Computed values

* LaB4 (P4/mbm): DFT (LDA) calculated band-gap energy 0.00 eV [expt.: band gap 0 eV (metallic, no gap)]
* Sn5C3 (R3m), at a pressure of 2 GPa: DFT (PBE) calculated band-gap energy 0.00 eV
* Ru4GeSi3 (R3): DFT (LDA) calculated band-gap energy 0.18 eV
* cubic SrHfO3 (Pm-3m), +1.6% strain along [110], no Poisson relaxation: HSE06@PBE calculated band-gap energy 5.42 eV [expt.: unstrained SrHfO3 (cubic perovskite, Pm-3m): band gap 6.1 eV]
* Hf3Si3N8 (P-6): hybrid DFT (HSE06) calculated band-gap energy 3.41 eV
* Zn3SSeTe (P3m1), (0001) plane strained biaxially by -0.75%: HSE06@PBE calculated band-gap energy 1.08 eV
* MgTiAgTl (F-43m), lattice fixed to that of MgHfAgTl: DFT (LDA) calculated band-gap energy 0.00 eV
* Ti2CN (Pmmn), [100] axis strained uniaxially by +1.6%: DFT (PBE) calculated band-gap energy 0.00 eV
* Cs2MnSe2 (Ibam): DFT (PBEsol) calculated band-gap energy 1.03 eV
* SnPbGe2Si16 (Pm): SCAN calculated band-gap energy 0.00 eV
* berlinite AlPO4: DFT (PBEsol) calculated band-gap energy 5.54 eV [expt.: AlPO4 (phase not stated): optical gap 8.1 eV]
* monoclinic K2SnCl6: hybrid DFT (HSE06) calculated band-gap energy 4.21 eV
* In2GaP2As (Imm2), (001) plane strained biaxially by -0.75%: r²SCAN+D3(BJ) calculated band-gap energy 0.62 eV
* HfTiS6, sheet, +2% biaxial strain in its plane: hybrid DFT (HSE06) calculated band-gap energy 1.58 eV
* ordered AlAs0.75Sb0.25 (Pmm2), (100) plane strained biaxially by -1.6%: DFT (PBEsol) calculated band-gap energy 0.83 eV
* SiO2 (P6222): HSE06@PBE calculated band-gap energy 7.49 eV [expt.: SiO2 (quartz, P3121): band gap 9.0 eV (approximate)]
* CuNi3 (I4/mmm), at a pressure of 6 GPa: DFT (PBE) calculated band-gap energy 0.00 eV
* ordered Rb1.5K1.5AuO (P-4m2): AM05 calculated band-gap energy 0.16 eV
* LiVF4 (I4_1/a), FM spin arrangement: revPBE calculated band-gap energy 1.17 eV
* Ga2SbF (P-6m2): r²SCAN+rVV10 calculated band-gap energy 0.00 eV
* Se (P3_121): r²SCAN+D3(BJ) calculated band-gap energy 0.66 eV [expt.: band gap 1.74 eV]
* Pb2ZrTiO6 (Pmm2), +0.5% biaxial strain in the (010) plane: DFT (PBE) calculated band-gap energy 2.34 eV
* MgZnSnO4 (Imma), (001) plane strained biaxially by +1%: DFT (PBEsol) calculated band-gap energy 1.45 eV
* Ge3S4Se2, nanosheet: HSE06@PBE calculated band-gap energy 0.76 eV